We ran ωB97M-V//r2SCAN+rVV10 on the reaction [C6H5O]* + Ru(tmm)(CO)3 → [C6H5O]Ru(tmm)(CO)2* + CO (Ru(tmm)(CO)3 = tricarbonyl(trimethylenemethane)ruthenium) at a full inhibitor layer of phenol (bound by phenol + OH* → C6H5O* + H2O; 4.1 per nm²), less one molecule per cell, on amorphous SiO₂ with 4.1 OH/nm² (1.45 nm² supercell) (remark: not checked against measurements; from a constrained structure, not a true saddle; one patch of a glass that a learned potential made; the slab has a lower form) and found that its transition-state energy (relative to the separated reactants) is 1.56 eV and its activation barrier (from the adsorbed state) is 2.27 eV.

We ran optB88-vdW//r2SCAN+rVV10 on the reaction Si-H* + MoCl5 → Si-Cl* + MoHCl4 on β-Si₃N₄(0001) with 6.0 Si-H/nm² and 6.0 NH/nm² (1.50 nm² supercell) (remark: r2SCAN+rVV10 missed its lab check on barriers; includes a rearrangement of the surface; the adsorbed molecule has a nearly broken bond) and found that its activation barrier (from the adsorbed state) is 0.84 eV.

We ran transition-state theory on rev-vdW-DF2//r2SCAN+rVV10 on the reaction [C4H9S]* + MoO2Cl2 → Cl* + [C4H9S]MoO2Cl at a full inhibitor layer of butanethiol (bound by BuSH → C4H9S* + ½ H2; 5.6 per nm²) on clean TiN (100) facet (in-plane cell area 1.78 nm², pressure of the gas 10 Pa) (remark: not checked against measurements; from a constrained structure, not a true saddle; other bonds change too; the reference layer relaxed to a lower form; the top may be a constrained point on the way into the layer; with estimated vibrations) and found that its log10 of the net rate per site in s⁻¹, ignoring competing reactions (250 °C) is -14.3, its log10 of the net rate per site in s⁻¹, ignoring competing reactions (400 °C) is -11.3 and its log10 of the net rate per site in s⁻¹, ignoring competing reactions (550 °C) is -9.2.

When the reaction Hf(NMe2)4 → Hf(NMe2)3* + NMe2* (Hf(NMe2)4 = tetrakis(dimethylamido)hafnium) at a full inhibitor layer of 1-octanethiol (bound by OctSH → C8H17S* + ½ H2; 5.7 per nm²), less one molecule per cell, on bare Ru(0001) (1.57 nm² cell, gas at 10 Pa) is calculated with transition-state theory on optB88-vdW//r2SCAN+rVV10 (remark: not checked against measurements; from a constrained structure, not a true saddle; the final products' energy is unknown; the inhibitors move aside, over an unknown barrier; the reference layer relaxed to a lower form; with estimated vibrations), the log10 of the net rate per site in s⁻¹, ignoring competing reactions (150 °C) is -63.9, the log10 of the net rate per site in s⁻¹, ignoring competing reactions (250 °C) is -53.0 and the log10 of the net rate per site in s⁻¹, ignoring competing reactions (350 °C) is -45.5.